DFT results

compound	space group	method	remark	excess enthalpy over a mechanical mixture of Pnma HfMoGe and Pnma HfTaGe [meV per atom]
Hf2TaMoGe2	Pmc21	WC	doubtful: it includes the strain energy of another functional's geometry	-42.61